Task: estimate the DFT-PBEsol result for Al substituting for Zn (6-fold site) in SrZn5 (P6/mmm) (1 in 30).
Answer: ΔE_sub 0.0 eV

Task: estimate the WC result for B-site Te in c-BP (1 in 27) (remark: doubtful: it includes the strain energy of another functional's geometry).
Answer: ΔE_sub 7.2 eV

Task: estimate the rMS-RPBEl result for Si-site Bi (site 3 of 3) in beta′-Mg₉Si₅ (1 in 10).
Answer: ΔE_sub 0.1 eV

Task: estimate the DFT-PBEsol result for Ni-site Au in tetragonal Mn₂NiRh₉ (P4/mmm, no. 123) (1 in 4) (remark: doubtful).
Answer: ΔE_sub 0.6 eV

Q: What does r²SCAN+rVV10 give for Te-site I in trigonal Cd₂SeTe (P3m1, no. 156) (1 in 9) (remark: doubtful)?
A: The ΔE_sub is 0.5 eV.

Q: What does BEEF-vdW give for Sb-site S (site 5 of 7) in triclinic Ga₅In₂Sb₇ (P1, no. 1) (1 in 14) (remark: doubtful)?
A: The ΔE_sub is -0.2 eV.

Q: What does r²SCAN+SOC give for Al-site Ga (7-fold site) in orthorhombic Al₃Cu₂Sr (Cmcm, no. 63) (1 in 12) (remark: doubtful: it includes the strain energy of another functional's geometry)?
A: The ΔE_sub is -0.1 eV.

Q: What does DFT-PBEsol give for S-site P in a sheet of STa₂ (1 in 8)?
A: The ΔE_sub is 0.4 eV.

Task: estimate the DFT-r2SCAN result for C-site S (site 1 of 4) in trigonal C₄Hf₅N₂Zr (P3m1, no. 156) (1 in 16).
Answer: ΔE_sub 1.2 eV

Task: estimate the DFT (LDA) result for In-site Mg (site 3 of 5) in triclinic Al₂In₅P₇ (P1, no. 1) (1 in 10) (remark: doubtful: it includes the strain energy of another functional's geometry).
Answer: ΔE_sub 0.3 eV

Task: estimate the DFT-PBEsol result for Ni-site Pt in hexagonal Ni₂Si₃ (P6₃/mmc, no. 194) (1 in 12).
Answer: ΔE_sub -0.1 eV

Q: What does optPBE-vdW give for Au substituting for Pd in Cs2PdTe2 (Pbam) (1 in 8)?
A: The ΔE_sub is 0.7 eV.

Q: What does BEEF-vdW give for Si-site Ge (3-fold site) in trigonal Si₅Yb₃ (P31m, no. 157) (1 in 15) (remark: doubtful: it includes the strain energy of another functional's geometry)?
A: The ΔE_sub is 0.0 eV.

Q: What does DFT (LDA) give for S-site Se (site 3 of 7) in monoclinic Hf₂S₇TeZr₂ (Pm, no. 6) (1 in 14) (remark: doubtful: it includes the strain energy of another functional's geometry)?
A: The ΔE_sub is 0.6 eV.

Task: estimate the DFT-PBEsol result for Cu substituting for Co in CrCoPt2 (P4/mmm) (1 in 8) (remark: doubtful).
Answer: ΔE_sub -0.1 eV

Task: estimate the vdW-DF3-opt1 result for Na substituting for Pb (site 4 of 4) in Pb4Sn3Se2Te5 (Cm) (1 in 12).
Answer: ΔE_sub -0.6 eV